According to PBEsol on r2SCAN geometries, the model's 24 Ti atoms bonded to three N and two O in the electrode in a stack of orthorhombic Hf0.5Zr0.5O2 between TiN(111) electrodes (remark: atoms' shifts narrowly missed their lab check; one small model of the interface; the stack's own moments are left out) has an average Ti 2p core-level shift in the initial-state approximation, relative to the mean binding energy inside the electrode of -0.24 eV, a lowest initial-state Ti 2p chemical shift referenced to the mean peak position inside the electrode of -0.39 eV and a maximum initial-state ΔE_B(Ti 2p) relative to the mean E_B inside the electrode of -0.02 eV. According to PBEsol on r2SCAN geometries, the model's 25 Ti atoms bonded to five N and one O in the electrode in a stack of amorphous HfO2 between TiN(001) electrodes (remark: atoms' shifts narrowly missed their lab check; one small model of the interface; the stack has a lower, rebuilt form) has an average Ti 2p core-level shift in the initial-state approximation, relative to the mean binding energy inside the electrode of 0.09 eV, a lowest initial-state Ti 2p chemical shift referenced to the mean peak position inside the electrode of -0.08 eV and a maximum initial-state ΔE_B(Ti 2p) relative to the mean E_B inside the electrode of 0.33 eV.